Computed values

The (La(Hf) + Hᵢ) complex in hafnon (hafnium silicate) (charge 0, atom: O with 1 H at 1.00 Å, 1 Si at 1.70 Å, 1 Hf at 2.35 Å and 1 La at 2.58 Å, 1.0 Å from the defect) was studied in PBEsol ΔSCF on r²SCAN geometries (remark: such values missed their lab check), where its O 1s binding energy shift with respect to the pristine bulk equals 2.15 eV.

Within LAK ΔSCF on r²SCAN geometries, an O atom (of a hydroxyl; neighbours Zn at 2.07 Å (which has 4 O), In at 2.13 Å (6 O), In at 2.19 Å (5 O); H at 0.998 Å; 1.0 Å from the defect) at interstitial H (charge +1; as a hydroxyl; nearest metals Zn at 2.4 Å, Zn at 2.4 Å, In at 2.5 Å, In at 2.6 Å and Ga at 2.7 Å) in amorphous InGaZnO_x (In/Ga/Zn molar ratio 2/1/2) (remark: a learned potential made the glass; without the cell's charged background, about 0.2 eV higher per unit of positive charge) is found to have a ΔBE(O 1s) relative to the O mean in the defect-free film of 1.76 eV.

Within HSE06 ΔSCF on r²SCAN geometries, a Pt(Ti) center in rutile (titanium dioxide) (charge 0, atom: O with 2 Ti at 1.95 to 1.96 Å and 1 Pt at 1.98 Å, 2.0 Å from the defect) (remark: such values missed their lab check) is found to have an O 1s binding energy shift with respect to the pristine bulk of 0.33 eV.

An O atom (bonded to 3 Al at 1.77 to 1.83 Å; 1.9 Å from the defect's centre; 3.2 Å into the amorphous Al2O3 from the interface) at an O vacancy (charge +2; 4.2 Å into the amorphous Al2O3 from the interface) in a stack of amorphous ZrO₂/amorphous Al₂O₃ heterostructure was studied in PBEsol ΔSCF on HSE06 geometries (remark: atoms' shifts narrowly missed their lab check; one small model of the interface; includes a wider rearrangement of the stack; includes this model's interface dipole), where its O 1s binding energy shift relative to the average inside the defect-free amorphous ZrO₂ equals 1.38 eV, its O 1s core-level shift in the initial-state approximation, relative to the average for atoms inside the amorphous ZrO₂ in the absence of the defect equals 0.10 eV and its core-hole screening part of the oxygen 1s XPS peak shift from the mean position inside the defect-free amorphous ZrO₂ layer equals 1.28 eV.